Simulation summary

r²SCAN predicts that La2Pd2O5 [P42/m] (at 300 K) has an upper cut-off frequency enclosing 50% of the integrated spectral thermal conductivity κ(ω) for 100 nm grains of 75 cm^-1 and an upper cut-off frequency enclosing 90% of the integrated spectral thermal conductivity κ(ω) for 100 nm grains of 192 cm^-1.
r2SCAN+rVV10 gives Ba<sub>2</sub>Ca<sub>2</sub>BiAsO [No. 107] (T = 300 K) an upper cut-off frequency enclosing 50% of the integrated spectral thermal conductivity κ(ω) for 100 nm grains of 58 cm^-1 and an upper cut-off frequency enclosing 90% of the integrated spectral thermal conductivity κ(ω) for 100 nm grains of 207 cm^-1.
r2SCAN+rVV10 predicts that indium gallium arsenide (InGa<sub>2</sub>As<sub>3</sub>) [No. 9] (T = 300 K) has an upper cut-off frequency enclosing 50% of the integrated spectral thermal conductivity κ(ω) for 100 nm grains of 65 cm^-1 and an upper cut-off frequency enclosing 90% of the integrated spectral thermal conductivity κ(ω) for 100 nm grains of 145 cm^-1.
r²SCAN predicts that cubic perovskite potassium magnesium hydride (T = 300 K) has an upper cut-off frequency enclosing 50% of the integrated spectral thermal conductivity κ(ω) for 100 nm grains of 118 cm^-1 and an upper cut-off frequency enclosing 90% of the integrated spectral thermal conductivity κ(ω) for 100 nm grains of 286 cm^-1.